Simulation summary

MACE-MPA-0 (machine-learned potential) predicts that hcp Al has a softest optical mode frequency at q = 0 (negative if unstable) of 125.6 1/cm.

rigid-ion Morse (force field) gives LiNbO3-type MgO3Sn ([0001] axis strained uniaxially by -2%) a softest optical mode frequency at q = 0 (negative if unstable) of 188.7 1/cm.

MACE-MPA-0 (machine-learned potential) predicts that BaCaTi2O6 (P4mm) has a softest optical mode frequency at q = 0 (negative if unstable) of 112.6 1/cm.

rev-vdW-DF2 predicts that MoSeTe (No. 186) (at a pressure of 8 GPa) has a softest optical mode frequency at q = 0 (negative if unstable) of 44.51 1/cm.

PBE+D3 predicts that α-OSn has a softest optical mode frequency at q = 0 (negative if unstable) of 103.0 1/cm.

DFT (r2SCAN) predicts that Cs2TaNbO6 (P4/mmm) has a softest optical mode frequency at q = 0 (negative if unstable) of -377.4 1/cm.

DFT (PBEsol) gives Zn3In (Pm-3m) a softest optical mode frequency at q = 0 (negative if unstable) of 52.30 1/cm.

SevenNet-l3i5 (machine-learned potential) predicts that O4SiTe (No. 65) has a softest optical mode frequency at q = 0 (negative if unstable) of 94.54 1/cm.

DFT (PBE) gives the sodium lithium iodide Na3LiI4 (No. 215) a softest optical mode frequency at q = 0 (negative if unstable) of 26.08 1/cm, an orientationally averaged electronic relative permittivity ε_r,∞ of 2.710, a long-wavelength index of refraction (isotropic average) of 1.646 and an optical anisotropy Δn (n_e − n_o) of 0.000.

BLYP predicts that the sodium zinc phosphide NaZnP (No. 186) has a softest optical mode frequency at q = 0 (negative if unstable) of 28.54 1/cm.

DFT (PBE) gives a 2D sheet of tungsten selenide WSe2 (biaxial in-plane strain ε = +2%) a softest optical mode frequency at q = 0 (negative if unstable) of 166.0 1/cm.

PET-MAD-S 1.6+D3(BJ) (machine-learned potential) gives AgNO2 (No. 44) ([100] axis strained uniaxially by +2.4%) a softest optical mode frequency at q = 0 (negative if unstable) of 55.82 1/cm.

PET-OMat-S (machine-learned potential) predicts that BaB6 (Pm-3m) (-1.5% biaxial strain in the (111) plane) has a softest optical mode frequency at q = 0 (negative if unstable) of 176.0 1/cm.

DFT (PBE) gives hexagonal-diamond Ge (No. 194) (-1.2% (0001) biaxial strain) a softest optical mode frequency at q = 0 (negative if unstable) of 51.12 1/cm.

SevenNet-0 (machine-learned potential) gives CdFNSr (No. 160) (remark: doubtful: it relaxed to a cell whose proportions differ from the given one's by over 8%) a softest optical mode frequency at q = 0 (negative if unstable) of 81.06 1/cm.

PET-OMat-S (machine-learned potential) predicts that AsIMg2 (No. 156) has a softest optical mode frequency at q = 0 (negative if unstable) of 49.83 1/cm.

PET-OMat-S (machine-learned potential) gives CSiSnTa (No. 25) a softest optical mode frequency at q = 0 (negative if unstable) of 65.36 1/cm.

DFT (PBEsol) predicts that the rubidium tantalum chloride Rb2TaCl6 (No. 225) has a softest optical mode frequency at q = 0 (negative if unstable) of 51.72 1/cm.

DFT (PBE) gives AsBa2Cl2Cs (No. 187) ([11-20] axis strained uniaxially by +2.25%) a softest optical mode frequency at q = 0 (negative if unstable) of 21.99 1/cm.

DFT (LDA) gives 1T-Se2Ta (-1.5% (0001) biaxial strain) a softest optical mode frequency at q = 0 (negative if unstable) of 158.3 1/cm.

DFT (PBE) predicts that chalcopyrite AgAlSe2 (-3% (110) biaxial strain) has a softest optical mode frequency at q = 0 (negative if unstable) of 16.79 1/cm.

SevenNet-l3i5 (machine-learned potential) gives KNbO3 (Amm2) a softest optical mode frequency at q = 0 (negative if unstable) of 35.76 1/cm.

MACE-MPA-0 (machine-learned potential) gives Ba2CsI2P (No. 187) (+1.12% shear, axes [0001] and [11-20]) a softest optical mode frequency at q = 0 (negative if unstable) of 21.04 1/cm.

DFT (r2SCAN) gives spinel CdS4Y2 (-3% (001) biaxial strain) a softest optical mode frequency at q = 0 (negative if unstable) of 54.18 1/cm, an orientationally averaged electronic relative permittivity ε_r,∞ of 5.613 and a long-wavelength index of refraction (isotropic average) of 2.369.